First-principles data

Task: estimate the r2SCAN ΔSCF on r2SCAN+rVV10 geometries result for a surface Ir atom (bonded to H and 9 Ir; 0.1 Å above the adsorbate-free surface's top heavy atom) beside the adsorbed product of the step H2O → OH* + H* (H2O dissociates at a bond to H) on bare Ir(111) (coverage 0.98 per nm²) (remark: the product may have lower forms).
Answer: Ir 4f7/2 core-electron binding energy (CEBE) from EF on a scale anchored to one measured line 60.54 eV, ΔEB(Ir 4f7/2) relative to the substrate line -0.26 eV, ΔBE_initial(Ir 4f7/2) vs. substrate peak -0.46 eV and Ir 4f7/2 final-state shift vs. the substrate line 0.20 eV